Simulation summary

Q: What does HSE06 on r2SCAN geometries give for an In atom (bonded to 6 O; to 5 O without the defect; 3.96 Å from the defect) at interstitial H (charge +1; as a hydroxyl; nearest metals Ga at 2.4 Å, Zn at 2.6 Å, Ga at 2.6 Å, In at 2.7 Å and In at 2.7 Å) in non-crystalline InGaZnO₄ formed by cooling at 270 kelvin per picosecond (remark: such values missed their lab check, which had only other elements; a learned potential made the glass)?
A: The quadrupole coupling C_Q of ¹¹⁵In is 270 MHz.